Simulation summary

* Mn diffusion along the Σ13 (431)[-111] symmetric tilt grain boundary in fcc Cu: PBEsol (remark: the same calculation in r2SCAN missed its lab check; may depend on the cell's width) migration barrier of the Mn interstitial or interstitialcy (along [-111]) 1.75 eV, migration barrier of the Mn interstitial or interstitialcy (along [2-57]) 1.75 eV
* wurtzite AlN (P63mc), Be on Al's site next to C on N's site, charge +4, C1 symmetry: PBEsol at r²SCAN's lattice mean distance from C to 2 N neighbours (for the defect's C, 72-site cell, one k-point) 1.397 Å, mean distance from Be to 2 N neighbours (for the defect's Be, 72-site cell, one k-point) 1.676 Å
* defective SrHfO3 in the perovskite structure with 1 O vacancy and 1 Hf-site Zn per 8 f.u., lowest-energy config. found, stress = 0, SG P1, pseudocubic a ≤ b ≤ c, single domain, 0 K, const. strain: PBEsol (remark: the same calculation in r2SCAN+rVV10 missed its lab check) mean static permittivity 26.6, static permittivity along a 28.7, static permittivity along b 26.0, static permittivity along c 25.2
* reaction Al(C2H5)(EtCp)* → Al(C2H5)* + (EtCp)* on Al/Ru-terminated RuAl(110): r²SCAN+rVV10//rev-vdW-DF2 (remark: this method puts whole depositions too far uphill; an adsorbate's ring lies on the surface, and has nearly left its metal; the slab's lower magnetic state isn't used) reaction energy (each species adsorbed separately) -0.55 eV
* the reaction SiH2Cl2* → SiHCl2* + H* on Ru/Si-terminated CsCl-type RuSi(110) precovered with 3.1 PF3 per nm², 0.97 nm² cell: rev-vdW-DF2 (remark: not checked against measurements; it may split as it lands) reaction energy (each species adsorbed separately) -0.22 eV
* an O vacancy near the interface of Si2N2O on Si(001), 1.9 Å into the amorphous Si2N2O from interface 1, at a site bonded to 2 Si: HISS (remark: one site in one model; a metastable level in HSE06; the same calculation in HSE06 missed its lab check) transition level above valence band of Si (+2/+1) 0.67 eV
* C-type O3Y2, pair made of an oxygen self-interstitial and an oxygen self-interstitial, charge -1, spin 1/2, about C1 symmetry, nucleus: Y with 7 O at 2.26 to 2.36 Å, 2.26 Å from the atom with the most spin: HSE06 (remark: this charge is never the stable one; the isotropic part lacks core polarization) isotropic ⁸⁹Y hyperfine coupling a 8.80 MHz, axial ⁸⁹Y hyperfine coupling b (A∥ = a + 2b) -0.48 MHz
* initially bare Si0.5Ge0.5(100)-p(2×2) with buckled dimers after adsorption of 1.6 O per nm², reaction 1/2 O2(g) → O(surface), 1.23 nm² slab cell: rev-vdW-DF2//r²SCAN+rVV10 (remark: r2SCAN+rVV10 missed its lab check on metals; a rebuilt layer, which a real surface needn't reach; one random arrangement of the alloy) mean reaction energy (from zero up to this coverage) -3.70 eV, mean reaction energy (from 0.8 per nm² up to this coverage) -3.73 eV
* free-standing (111) slab of polar orthorhombic (Pca21) Hf0.5Zr0.5O2 with 6 cation layers, polar axis c, Hf and Zr in alternate planes, with 1 × (OH⁻ added on the positive face and H⁺ added on the negative face), doped with 1 Ge for Hf per 45 Å² cell, dopants in the outermost cation layer at the polarization's positive face: one-shot HSE06 on r²SCAN+rVV10 orbitals and geometries (remark: the same calculation in r2SCAN+rVV10 missed its lab check) segregation energy from the film's middle (negative if favorable) -0.808 eV per Ge
* monoclinic Ga2O3, substitutional silver impurity at the gallium site, charge -2, on the Ga site with 6 O at 1.94 to 2.07 Å, atom: Ga with 6 O at 1.87 to 2.10 Å, 3.1 Å from the defect: r²SCAN Bader charge of Ga (ground state) 2.00 e, change in the Bader charge of Ga (from the perfect crystal) 0.00 e
* lone Au adatom on stepped Pd(111) at the B step (triangular microfacet): PBEsol (remark: the same calculation in r2SCAN+rVV10 missed its lab check on metal adatoms; the program warned about an electronic state) adsorption energy at the step's foot, from the free atom (negative if bound) -3.835 eV
* protolytic elimination of HCl from MoO(OH)2Cl2 + H2O to form MoO(OH)3Cl in the gas phase: ωB97X-D3(BJ) reaction entropy at 298 K and 1 bar 0.0 J/(mol K), zero-point contribution to the reaction enthalpy -8.0 kJ/mol
* monoclinic (P21/c) ZrO2 with Eu on 12.5% of the cation sites and compensating vacancies on 3.12% of the O sites, stress-free, one quasi-random Zr28Eu4O62 cell: HSE06 (remark: not checked against measurements) mean optical permittivity 4.39
* α-cristobalite SiO2(101) with 4.9 single silanols per nm², reaction O-SiH2(NEt2)* + H2 → O-SiH3* + HNEt2 (co-reactant's ligand exchange; following O-H* + SiH2(NEt2)2 → O-SiH2(NEt2)* + HNEt2; the grafted Si is bonded to one O of the surface), 1.63 nm² cell: rev-vdW-DF2//r²SCAN+rVV10 (remark: r2SCAN+rVV10 missed its lab check on barriers; a lower path may exist) activation barrier (from the adsorbed state) 1.86 eV, transition-state energy (relative to the separated reactants) 1.81 eV, reverse barrier (from the adsorbed products) 1.39 eV, overall barrier (largest rise from any state to a later one, desorption included) 1.86 eV
* SiBr4 + TiCl4 → SiBr3Cl + TiBrCl3 (gas-phase ligand exchange): PBE0-D3(BJ)//ωB97X-D3(BJ) (remark: not checked against measurements) reaction enthalpy at 298 K -5.3 kJ/mol
* otherwise H-passivated (110) surface of Si, band of the antisymmetric B-H stretch of BH2 bonded to two Ge (one mode per cell) at the reacting site after the step B2H6(g) → BH3* + BH3(g) (at two bonded surface atoms (bare Ge and bare Ge)), 1.3 nm² per periodic cell: rev-vdW-DF2 (remark: the product may have lower forms) harmonic wavenumber 2597 cm-1
* Cu2O (Pn-3m), N on O's site next to N on O's site, in its lowest form at each charge: HSE06 (remark: the spin is unsure; the supercell may bias an open shell's anisotropy; not checked against measurements) slope of the formation energy with tensile biaxial strain in the (001) plane (charge +1, Fermi level at the valence band top, minimum over orientations) -41 meV/%, slope of the formation energy with tensile biaxial strain in the (001) plane (charge +1, Fermi level at the valence band top, maximum over orientations) 58 meV/%, slope of the formation energy with tensile strain under uniaxial stress along [110] (charge +1, Fermi level at the valence band top, minimum over orientations) -14 meV/%, slope of the formation energy with tensile strain under uniaxial stress along [110] (charge +1, Fermi level at the valence band top, maximum over orientations) 20 meV/%
* initially bare amorphous InGaZnO4, after adsorbing 7.7 HBr per nm², removal of one surface atom as H2O(g), 1.16 nm² cell: rev-vdW-DF2//r²SCAN+rVV10 (remark: not checked against measurements; a rebuilt layer, which a real surface needn't reach; an upper bound; one patch of a glass that a learned potential made) removal energy (at the easiest site found, with any ligands taken from the surface) 0.82 eV
* wurtzite GaN (#186), pair made of a substitutional beryllium impurity at the gallium site and a substitutional zinc impurity at the gallium site, charge -1, spin 1/2, about C1 symmetry, nucleus: Ga with 4 N at 1.94 to 1.95 Å, 1.95 Å from the atom with the most spin: r²SCAN on HSE06 geometries (remark: the isotropic part lacks core polarization; in a test radical the isotropic part was over 25% off the all-electron value) isotropic ⁶⁹Ga hyperfine coupling a -97.8 MHz, axial ⁶⁹Ga hyperfine coupling b (A∥ = a + 2b) -1.17 MHz
* reaction TiCpCl3* → TiCpCl2* + Cl* on Al-terminated γ-TiAl(110) precovered with 6.6 H per nm², slab cell with a surface area of 1.37 nm²: RPBE//rev-vdW-DF2 (remark: counts from the reactant's rearranged layer; the top may be too high, as its layer is in a higher form than the reactant's) energy of the transition state relative to the gas-phase reactant -0.52 eV
* gaseous Ti(NCO)(NMe2)3⁺, doublet, cation of: tris(dimethylamido)(isocyanato)titanium: ωB97X-D3(BJ) Hirshfeld charge on the Ti atom 0.59 e, Hirshfeld charge on the isocyanato ligand -0.21 e, least positive Hirshfeld charge on one dimethylamido ligand 0.09 e, most positive Hirshfeld charge on one dimethylamido ligand 0.41 e, Hirshfeld spin population on the Ti atom -0.06, Hirshfeld spin population on the isocyanato ligand 0.01
* 3C-CSi (#216), silicon self-interstitial, 3C host, spin-1/2 center in the +3 charge state, symmetry close to C_3v: DD-PBE0 on HSE06 geometries (remark: the cell is far too small for this state) net spin on all the C atoms 0.23 electrons, net spin on all the Si atoms 0.78 electrons
* ZB AsIn, zinc interstitial defect, defect charge +2, carrier-phonon scattering not included: r²SCAN + T-matrix and Boltzmann transport (remark: this method missed its lab check on dopants that give free carriers; the defect's scattering is probably a little low; the host's gap nearly or wholly closes in this functional) lattice thermal conductivity at 300 K (1e17 defects/cm³) 24.1 W/(m K), lattice thermal conductivity at 300 K (1e18 defects/cm³) 23.9 W/(m K), lattice thermal conductivity at 300 K (1e19 defects/cm³) 21.9 W/(m K), lattice thermal conductivity at 300 K (1e20 defects/cm³) 14.8 W/(m K), lattice thermal conductivity at 300 K (1e21 defects/cm³) 7.20 W/(m K)
* α-quartz GeO2 (P3121), interstitial H next to interstitial H, charge +1, spin 1/2, about C1 symmetry, nucleus: O with 1 H at 0.98 Å and 2 Ge at 1.85 to 1.99 Å, 1.99 Å from the atom with the most spin: PBEsol on HSE06 geometries (remark: this charge is never the stable one) isotropic ¹⁷O hyperfine coupling a -49.7 MHz, axial ¹⁷O hyperfine coupling b (A∥ = a + 2b) -4.07 MHz, quadrupole coupling eQVzz/h of ¹⁷O 8.22 MHz, net spin on the atom (in its Voronoi cell) 0.028 electrons
* C_O near the a-SiO2/a-InGaZnO4 interface, 1.2 Å from interface 1 on the amorphous SiO2 side: TASK (remark: one site in one model; one charge is only metastable; includes a wider rearrangement of the stack; the same calculation in HSE06 missed its lab check) transition level above valence band of amorphous InGaZnO4 (+2/+1) 2.95 eV
* monoclinic HfO2, pair made of a substitutional tungsten impurity at the hafnium site and a vacant hafnium site, charge -1, spin 1/2, about C1 symmetry, nucleus: W with 7 O at 1.75 to 2.30 Å, part of the defect, 3.67 Å from the atom with the most spin: DD-PBE0 on HSE06 geometries (remark: transition-metal guests' couplings missed their lab check; this charge is never the stable one; the isotropic part lacks core polarization) axial ¹⁸³W hyperfine coupling b (A∥ = a + 2b) -0.08 MHz
* short-circuited Mo(110)/Hf0.5Zr0.5O2(001)/Mo(110) capacitor with a polar Pca2_1 film, 8 cation planes thick, ordered alloy, bcc Mo strained to fit the film, abrupt single-domain model, polarization counted from cubic fluorite, with Nb in place of the metal of the electrode's first plane at its top interface, at the top electrode: TASK on r²SCAN+rVV10 geometries (remark: the same calculation in r2SCAN+rVV10 missed its lab check; includes any change in the interface's bonding) change in the electron barrier on polarization switching (pointing away from the electrode minus toward it) -0.10 eV
* Ir(111)-(2×2)-O (θ = 1/4, fcc sites), F atom (bonded to Ta; F-Ta 1.88 Å) of intact adsorbed TaF5, coverage 0.98 × 10¹⁴ cm⁻²: RPBE ΔSCF on r²SCAN+rVV10 geometries (remark: not checked against measurements; a bond of the surface opens) core-level F 1s binding-energy shift (relative to F bonded to Ta in gaseous TaF5, a mean over 5 such atoms, after adding the adsorbate-free surface's work function) -3.84 eV
* cleavage of hydrogen from surface-bound CH3CH(CH3)NH, with CH3CH(CH3)N and H both staying adsorbed, on NiAl(100) terminated by aluminum: RPBE//rev-vdW-DF2 (remark: not checked against measurements) reaction energy (each species adsorbed separately) 0.34 eV
* amorphous indium gallium zinc oxide with an atomic ratio of In:Ga:Zn = 3:2:1, O atom (bonded to 4 In at 2.10 to 2.32 Å), defect-free, melt-quenched sample 6: LAK on r²SCAN geometries (remark: such values missed their lab check; a learned potential made the glass) quadrupole coupling C_Q of ¹⁷O 1.23 MHz
* Sr- and Mo-codoped o-HfO2 (Pca2₁), Sr at 6.25% and Mo at 6.25% of the cation sublattice, no applied stress, one SQS realization with cell contents Hf28Sr2Mo2O64: PBEsol mean static permittivity (at fixed strain) 26.3, static permittivity along the long axis a (at fixed strain) 22.4, static permittivity along b (at fixed strain) 29.3, static permittivity along the polar axis c (at fixed strain) 27.2
* AlInP2 (#115), substitutional nickel impurity at the indium site: r²SCAN (remark: this charge state isn't settled) Bader charge of the Ni atom (defect charge +1) 0.40 e, Bader charge of the Ni atom (defect charge 0) 0.48 e